First-principles data

1. Y2IrSi3 (space group P63/mmc, No. 194): r²SCAN volume 19.1 Å³ per atom
2. LaPdSb3 (space group Pbcm): r2SCAN+rVV10 mean Bader basin volume (La) 22.9 Å³, mean Bader basin volume (Pd) 18.9 Å³, mean Bader basin volume (Sb) 29.4 Å³